With PBEsol, we obtain for Pb2Sn2MgS5 (R3m, no. 160) a density of states within about 0.2 eV of the Fermi level of 0.024 states/eV per atom.
Calculations on YFeIn5 (P4/mmm) with r2SCAN (remark: not the ground state) yield a density of states within about 0.2 eV of the Fermi level of 0.523 states/eV per atom, a spin polarisation near the Fermi level of -19.54 % and a largest spin moment on one atom of 2.374 μB.
Calculations on Heusler TiPd2Al (Fm-3m, no. 225) with LDA yield a density of states within about 0.2 eV of the Fermi level of 0.853 states/eV per atom and a mean Fermi velocity of 3.006 10⁵ m/s.
With LDA, we obtain for Ga2Al2N3P (R3m, no. 160) a density of states within about 0.2 eV of the Fermi level of 0.091 states/eV per atom.
With PBEsol, we obtain for Lu2TeS (R-3m, no. 166) a density of states within about 0.2 eV of the Fermi level of 0.349 states/eV per atom, a mean Fermi velocity of 3.954 10⁵ m/s, a shear modulus (Hill average) of 38.07 GPa, a Young's modulus (Hill average) of 99.69 GPa, an elastic constant C11 of 133.3 GPa and an elastic constant C12 of 59.40 GPa.
Calculations on Zr3Pd2NiAl3 (P-62m) with TPSS yield a density of states within about 0.2 eV of the Fermi level of 0.492 states/eV per atom.
With LDA (VWN), we obtain for SnTe2 (P63mc, no. 186) (biaxially strained by -1% in the (0001) plane) a density of states within about 0.2 eV of the Fermi level of 0.529 states/eV per atom.
With SCAN, we obtain for AuCu3 (I4/mmm) (+4.5% uniaxial strain along [001]) a density of states within about 0.2 eV of the Fermi level of 0.270 states/eV per atom and a mean Fermi velocity of 10.69 10⁵ m/s.
With r2SCAN, we obtain for Mn4CoAl5 (P4/mmm) (+1% biaxial strain in the (001) plane) a density of states within about 0.2 eV of the Fermi level of 0.475 states/eV per atom, a spin polarisation near the Fermi level of -35.22 %, a largest spin moment on one atom of 2.856 μB, an energy relative to the unstrained cell of 1.663 meV/atom and a mean in-plane stress, positive in tension of 2.084 GPa.
Calculations on PtTiMoS6 (P3m1) (on the lattice of PtSnMoS6) with HSE06 yield a density of states within about 0.2 eV of the Fermi level of 0.102 states/eV per atom.
With HSEsol, we obtain for IrSn2 (Fm-3m) (+1.6% biaxial strain in the (001) plane, other dimensions held) a density of states within about 0.2 eV of the Fermi level of 0.373 states/eV per atom and a mean Fermi velocity of 8.596 10⁵ m/s.
Calculations on Y4HfRh5 (P4/mmm, no. 123) with LDA yield a density of states within about 0.2 eV of the Fermi level of 0.493 states/eV per atom.
With r2SCAN+rVV10, we obtain for TaNb4P5 (R-3m, no. 166) (at 6 gigapascals) a density of states within about 0.2 eV of the Fermi level of 0.685 states/eV per atom.
Calculations on Nb2Ge (I4/mmm) with TPSS yield a density of states within about 0.2 eV of the Fermi level of 0.572 states/eV per atom and a mean Fermi velocity of 4.500 10⁵ m/s.
Calculations on Ni6Ga2Cd (C2/m, no. 12) with PBEsol yield a density of states within about 0.2 eV of the Fermi level of 0.898 states/eV per atom.
Calculations on TbTe (Fm-3m) (-1% biaxial strain in the (110) plane) with PBEsol (remark: doubtful: the cells may be in different spin or electronic states, so their differences needn't come from the stated change) yield a density of states within about 0.2 eV of the Fermi level of 3.692 states/eV per atom, a mean Fermi velocity of 0.875 10⁵ m/s, a spin polarisation near the Fermi level of -89.61 %, a largest spin moment on one atom of 5.515 μB and an energy relative to the unstrained cell of -12.04 meV/atom.
With PBEsol, we obtain for Cu3Ge (Pm-3m) a density of states within about 0.2 eV of the Fermi level of 0.310 states/eV per atom and a mean Fermi velocity of 9.819 10⁵ m/s.
With PBEsol, we obtain for Ta2W7 (P-3m1, no. 164) (lattice fixed to that of V2W7) a density of states within about 0.2 eV of the Fermi level of 0.358 states/eV per atom.
Calculations on Ag2SrO2 (P-3m1, no. 164) with BLYP yield a density of states within about 0.2 eV of the Fermi level of 0.496 states/eV per atom, a shear modulus (Hill average) of 27.48 GPa, a Young's modulus (Hill average) of 73.31 GPa, an elastic constant C11 of 115.8 GPa, an elastic constant C12 of 47.88 GPa and an elastic constant C13 of 61.80 GPa.
With LDA, we obtain for Pt2GeSi (P4/nmm, no. 129) (lattice fixed to that of Ni2GeSi) a density of states within about 0.2 eV of the Fermi level of 0.101 states/eV per atom.
With PBEsol, we obtain for Au7Ni2 (P-31m, no. 162) (uniaxial strain ∥ [1-100]: -0.5%) a density of states within about 0.2 eV of the Fermi level of 0.611 states/eV per atom, an energy relative to the unstrained cell of 0.129 meV/atom and a uniaxial stress, positive in tension of -0.501 GPa.
Calculations on IrCo5Ag2 (Amm2, no. 38) (uniaxial strain ∥ [001]: -0.5%) with PBEsol yield a density of states within about 0.2 eV of the Fermi level of 1.164 states/eV per atom, a spin polarisation near the Fermi level of -65.43 %, a largest spin moment on one atom of 1.854 μB, an energy relative to the unstrained cell of 0.099 meV/atom and a uniaxial stress, positive in tension of -0.662 GPa.
With HSE06, we obtain for Ti2W2Cu3 (P3m1) (on the lattice of Ta2Ti2Cu3) a density of states within about 0.2 eV of the Fermi level of 0.723 states/eV per atom.
With r2SCAN, we obtain for W6PtRh (P4/mmm, no. 123) (at 3 gigapascals) a density of states within about 0.2 eV of the Fermi level of 0.833 states/eV per atom.